We ran PET-OMat-S (machine-learned potential) on a neutral Cu vacancy defect (site 4 of 5) in AuCu₇Sn₈ (#10) (relative to the pure elements, supercell of 32 atoms) and found that its energy of formation is 0.6 eV.
When a neutral Sn vacancy defect (site 1 of 4) in SnSi₂ (#6) (24-site supercell, μ_Sn at the Sn-rich limit) is calculated with SevenNet-0 (machine-learned potential), the energy of formation is 1.1 eV.
We ran HSE on a neutral Ga-on-Cr antisite in TaCrGaC (#187) (relative to the pure elements, supercell of 32 atoms) (remark: doubtful: it includes the strain energy of another functional's geometry) and found that its energy of formation is 1.7 eV.
When a neutral Al-on-P antisite (next to 4 In) in In6AlP2As5 (Cm) (42-atom cell, from the pure elements) is calculated with r²SCAN+D4, the energy of formation is 2.9 eV.
We ran PET-MAD-S 1.6 (machine-learned potential) on a neutral Sn vacancy in Ba4PbSn3O12 (Im-3m) (40-atom cell, from the pure elements) and found that its energy of formation is 11.6 eV.
We ran SevenNet-0 (machine-learned potential) on a neutral B vacancy defect in Hf₂BTe (#166) (relative to the pure elements, supercell of 28 atoms) and found that its energy of formation is 1.9 eV.
When a neutral Si vacancy defect in ZnSiO₃ (#62) (relative to the pure elements, supercell of 40 atoms) is calculated with SCAN+rVV10 (remark: doubtful: it includes the strain energy of another functional's geometry), the energy of formation is 12.9 eV.
When a neutral Nb-on-Hf antisite in HfNb₂VC₄ (#139) (relative to the pure elements, supercell of 32 atoms) is calculated with r²SCAN, the energy of formation is 0.7 eV.
When a neutral Na-on-Ba antisite in NaBaHgSb (F-43m) (32-atom cell, from the pure elements) is calculated with r²SCAN, the energy of formation is 1.9 eV.
When a neutral Ta vacancy in VTaO4 (I-4m2) (30-atom cell, from the pure elements) is calculated with SOGGA (remark: doubtful: it includes the strain energy of another functional's geometry), the energy of formation is 3.7 eV.
We ran SCAN on a neutral P-on-In antisite in InGaAl₂P₄ (#17) (relative to the pure elements, supercell of 32 atoms) (remark: doubtful: it includes the strain energy of another functional's geometry) and found that its energy of formation is 2.7 eV.
We ran r²SCAN-L on a neutral Ta vacancy defect in Ta₄CoSi (#124) (relative to the pure elements, supercell of 24 atoms) (remark: doubtful: it includes the strain energy of another functional's geometry) and found that its energy of formation is 3.5 eV.
We ran DFT-LDA on a neutral N interstitial in Ti₂AlC (#166) (relative to the pure elements, supercell of 28 atoms) (remark: doubtful: it includes the strain energy of another functional's geometry) and found that its energy of formation is -1.9 eV.
When a neutral C interstitial in Ca₉Bi₃N₂ (#164) (relative to the pure elements, supercell of 28 atoms) is calculated with MACE-MPA-0 (machine-learned potential), the energy of formation is -0.6 eV.
When a neutral Cl-on-Br antisite in RbTlClBr (#123) (relative to the pure elements, supercell of 32 atoms) is calculated with PET-OMAD-S (machine-learned potential), the energy of formation is -0.3 eV.
When a neutral In vacancy in Mg2InN (R-3m) (28-atom cell, from the pure elements) is calculated with SOGGA (remark: doubtful: it includes the strain energy of another functional's geometry), the energy of formation is 0.9 eV.